First-principles data

When the ZnHgSe₂(112̄0) surface (space group P3m1, #156) (slab thickness = 8.3 Å) is calculated with PET-OMAD-S (machine-learned potential), the E_surf is 0.19 J/m2.
We ran WC on the CuNi(110) surface (space group C2/m, #12) (slab thickness = 7.1 Å) and found that its total magnetic moment per atom is 0.22 μB/atom.
We ran vdW-DF-cx on a 2D sheet of ReMoS₄ (space group Cm, #8) (1-layer) and found that its density of states N(E) averaged over approximately EF ± 0.2 eV is 0.506 states/eV per atom.
When the Ta_V defect in FeRu₂V (space group Fm3̄m, #225) (substitution level 1/8) is calculated with MACE-MPA-0 (machine-learned potential), the substitution energy E_sub is -0.14 eV.
When the Pt_Ru defect in Al₄CuRu (space group P4/nmm, #129) (substitution level 1/4) is calculated with PBE, the density of states N(E) averaged over approximately EF ± 0.4 eV is 0.420 states/eV per atom.
When GaHf₂ (space group I4/mcm, #140) is calculated with RPBE, the density of states N(E) averaged over approximately EF ± 0.4 eV is 0.923 states/eV per atom.
When the lithium metahafnate(100) surface (space group C2/m, #12) (slab thickness = 18.7 Å) is calculated with rVV10 (remark: doubtful: it includes the strain energy of another functional's geometry), the E_surf is 0.80 J/m2.
When the (010) surface of Ba2LaTaO6 (space group C2/m) (6.0 Å film) is calculated with r²SCAN, the theoretical bandgap is 2.73 eV.
We ran PBEsol on the AuCa₃(010) surface (space group Pnma, #62) (slab thickness = 4.9 Å) and found that its E_surf is 0.55 J/m2.
When the (100) surface of LaGeSi (space group I-4m2) (8.6 Å film) is calculated with PBE, the theoretical bandgap is 0.00 eV.
We ran LDA on the Si₃C(112̄0) surface (space group R3m, #160) (slab thickness = 6.8 Å) and found that its vacuum work function is 4.81 eV.
We ran PBEsol on SnNa₈GeO₆ (space group P1, #1) and found that its theoretical bandgap is 1.78 eV.
When the brannerite-type cadmium metavanadate(010) surface (space group C2/m, #12) (slab thickness = 3.5 Å) is calculated with PBEsol, the E_surf is 0.57 J/m2.
We ran PBE on the neutral Nb_K defect in K₃B₂Nb₃O₁₂ (space group P6̄2m, #189) (40-atom simulation cell) and found that its average outward displacement of the defect's nearest neighbors is -0.152 Å and its displacement d_max of the most displaced host atom is 0.590 Å.
When the neutral V_As defect (site 2 of 2) in Cs₃As₅O₉ (space group P31m, #157) (34-atom simulation cell) is calculated with PBE, the net spin magnetic moment per cell is 1.008 μB and the maximum local spin moment is 0.453 μB.
We ran HSE06 on SnSi₂ (space group C2/m, #12) and found that its theoretical bandgap is 0.77 eV.
We ran PBEsol on the neutral V_O defect (next to 3 Ge) in SnGeO₄ (space group Pmn2₁, #31) (24-atom simulation cell) and found that its average outward displacement of the defect's nearest neighbors is -0.008 Å and its displacement d_max of the most displaced host atom is 0.152 Å.
We ran PBE on the rock salt lanthanum monoantimonide(001) surface (space group Fm3̄m, #225) (slab thickness = 12.9 Å) and found that its E_surf is 0.50 J/m2.
We ran LAK on Ti₂SnO₆ (space group C2, #5) and found that its theoretical bandgap is 4.05 eV.
We ran BLYP on the GeCu₂O₄(101) surface (space group I4̄2m, #121) (slab thickness = 4.1 Å) (remark: doubtful: it includes the strain energy of another functional's geometry) and found that its E_surf is 0.40 J/m2.
We ran PBEsol on MoWN₂ (space group P3m1, #156) and found that its density of states N(E) averaged over approximately EF ± 0.4 eV is 0.383 states/eV per atom.
When the calcium magnesium silicide(010) surface (space group Pnma, #62) (slab thickness = 6.6 Å) is calculated with r²SCAN, the VBM depth below vacuum is 3.74 eV.
When the NiPtGeSi(100) surface (space group P2₁, #4) (slab thickness = 4.9 Å) is calculated with PBE, the E_surf is 0.58 J/m2.
When a film with its surfaces parallel to the (110) planes of aluminium antimonide (with a thickness of about 9 Å) is calculated with r²SCAN, the EA is 4.09 eV.